Calculations on Hg1 P1 Pt5 (P4/mmm) with a learned potential, quasi-harmonic to first order, on a structure that the potential relaxed and DFT didn't yield a thermal expansion coefficient along the c axis at 300 K from a machine-learned potential of 9.9 10⁻⁶/K. With a learned potential, quasi-harmonic to first order, on a structure that the potential relaxed and DFT didn't, we obtain for geikielite (MgTiO3) (R-3) a thermal expansion coefficient along the c axis at 300 K from a machine-learned potential of 10.2 10⁻⁶/K. When it is measured, the linear thermal expansion coefficient is 11 10⁻⁶/K (geikielite, powder, along c, 298 K, 25 C value of fit over 25-890 C, X-ray diffraction). Calculations on Al2 La1 Si2 (P-3m1) with a learned potential, quasi-harmonic to first order, on a structure that the potential relaxed and DFT didn't yield a thermal expansion coefficient along the c axis at 300 K from a machine-learned potential of 8.4 10⁻⁶/K. With a learned potential, quasi-harmonic to first order, on a structure that the potential relaxed and DFT didn't, we obtain for Cr1 Ge1 O4 (I41md) a thermal expansion coefficient along the c axis at 300 K from a machine-learned potential of 1.8 10⁻⁶/K. With a learned potential, quasi-harmonic to first order, on a structure that the potential relaxed and DFT didn't, we obtain for P1 Y1 (Fm-3m) a thermal expansion coefficient along the c axis at 300 K from a machine-learned potential of 8.4 10⁻⁶/K. Calculations on Al1 N2 Zr4 (Cmcm) with a learned potential, quasi-harmonic to first order, on a structure that the potential relaxed and DFT didn't yield a thermal expansion coefficient along the c axis at 300 K from a machine-learned potential of 6.2 10⁻⁶/K. Calculations on Y3AlO6 (Cmc21) with a learned potential, quasi-harmonic to first order, on a structure that the potential relaxed and DFT didn't yield a thermal expansion coefficient along the c axis at 300 K from a machine-learned potential of 6.0 10⁻⁶/K. With a learned potential, quasi-harmonic to first order, on a structure that the potential relaxed and DFT didn't, we obtain for rocksalt ZrC a thermal expansion coefficient along the c axis at 300 K from a machine-learned potential of 5.3 10⁻⁶/K. Experiment gives it a linear thermal expansion coefficient of 6.7 10⁻⁶/K (fcc).